formula	space group	system	method	remark	result
m-HfO2	-	defect pair of a La-on-Hf substitution and an O-site vacancy, at the O site with 3 Hf neighbors (average distance 2.08 Å), spin moment 1 μB in the +2 charge state and 0 μB in the +1 charge state	HISS	the host also self-traps holes; such barriers missed their lab check, and real ones can be far lower	classical hole trapping barrier from configuration-coordinate potential energy curves, defect charge +1 before capture 0.11 eV
diamond cubic Si	Fd-3m	defect pair of Au at a substitutional site and Sb at a substitutional site, overall spin moment 2 μB when the defect charge is 0, 1 μB when it is -1	hybrid DFT (HSE06)	the spin is unsure; from an extrapolated curve; such barriers missed their lab check, and real ones can be far lower	E_b,n (classical, CC diagram, q = 0 before capture) 0.09 eV; classical hole trapping barrier from configuration-coordinate potential energy curves, defect charge -1 before capture 0.54 eV
beta-N4Si3	-	Si-site vacancy, overall spin moment 2 μB when the defect charge is 0, 1 μB when it is -1	hybrid DFT (HSE06)	a real capture probably passes through an excited state; from an extrapolated curve; such barriers missed their lab check, and real ones can be far lower	classical hole trapping barrier from configuration-coordinate potential energy curves, defect charge -1 before capture 0.07 eV
wurtzite GaN	-	defect pair of a Sn-on-Ga substitution and a Ga-site vacancy, overall spin moment 2 μB when the defect charge is 0, 1 μB when it is -1	DD-r²SCAN	from an extrapolated curve; such barriers missed their lab check, and real ones can be far lower	E_b,n (classical, CC diagram, q = 0 before capture) 0.60 eV; classical hole trapping barrier from configuration-coordinate potential energy curves, defect charge -1 before capture 0.68 eV
4H-CSi	-	interstitial Au, overall spin moment 1 μB when the defect charge is 0, 0 μB when it is -1, metastable arrangement when it is 0	hybrid DFT (HSE06)	one charge is never the lowest (negative U); from an extrapolated curve; such barriers missed their lab check, and real ones can be far lower	classical hole trapping barrier from configuration-coordinate potential energy curves, defect charge -1 before capture 2.06 eV
alpha-quartz O2Si	-	C-on-O substitution, overall spin moment 1 μB when the defect charge is +1, 2 μB when it is 0, metastable arrangement when it is +1	HISS	one charge is never the lowest (negative U); such barriers missed their lab check, and real ones can be far lower	classical hole trapping barrier from configuration-coordinate potential energy curves, defect charge 0 before capture 0.14 eV; Marcus barrier for hole capture in charge state 0 0.09 eV